Computed values

| Compound | Space group | Method | Remark | Formation energy referenced to the P4/mbm phases of Hf2IrSi2 and Hf2AuSi2 [meV atom⁻¹] |
|---|---|---|---|---|
| Hf4IrAuSi4 | P4/m | DFT-LDA | doubtful: it includes the strain energy of another functional's geometry | 13.20 |